Calculated properties

We ran r²SCAN on Mg6Pd10Ag (P-31m) and found that its Bader partial charge averaged over Mg sites is 1.59 e, its Bader partial charge averaged over Pd sites is -0.91 e and its Bader partial charge averaged over Ag sites is -0.37 e.
When AgRhGeS$_{4}$ (No. 74) is calculated with r²SCAN, the r2SCAN band gap before spin-orbit correction is 0.99 eV.